We ran r²SCAN+rVV10 on the etch step (*N)3Si(NH2) + HF(g) + NH3(g) → (*N)2SiF(NH2) + *NH + NH3(g) (HF breaking the Si-N back bond, with NH3 as the proton's relay) on a-Si3N4 (NH2 areal density = 4.3 nm⁻², NH areal density = 4.3 nm⁻²) (Si site with initial Si-N bond lengths of 1.73, 1.73, 1.79 and 1.79 Å, cleavage of the 1.79 Å bond, 1.16 nm² surface cell) (remark: not checked against measurements; one patch of a glass that a learned potential made; one site of one small amorphous model; the surface is metastable, as it has a lower form) and found that its co-adsorption energy of the two reactant molecules (negative if bound) is -1.51 eV.
We ran r²SCAN+rVV10 on the reaction O-H* + BCl3 + H2O → O-BCl2* + HCl + H2O (first ligand exchange) on (101) face of α-cristobalite (SiO2) bearing 4.9 single silanols (≡Si–OH) per square nanometre (slab area 1.63 nm² per cell) (remark: not checked against measurements) and found that its co-adsorption energy of both molecules before reaction, negative if bound is -1.56 eV, its E_rxn (non-interacting reactants to non-interacting products) is -0.62 eV, its energy of the separated products relative to the separated reactants for the best site identified is -0.68 eV, its E(adsorbed products before desorption) − E(separated reactants) is -1.47 eV and its energy of desorption of both gaseous products is 0.84 eV.
When the etch step (*Si)GeF3 + HF(g) + H2O(g) → *SiH + GeF4(g) + H2O(g) (HF breaking the last Ge-Si back bond, with H2O as the proton's relay; once the site has reacted with 2 HF) on Si0.5Ge0.5(100)-(2×1), with one H on each dimer atom (at the Ge that starts bonded to F at 1.73, F at 1.75, F at 1.75 and Si at 2.39 Å, whose 2.39 Å bond breaks, 1.22 nm² cell) is calculated with rev-vdW-DF2//r²SCAN+rVV10 (remark: not checked against measurements; one random arrangement of the alloy), the co-adsorption energy of the two reactant molecules (negative if bound) is -0.97 eV.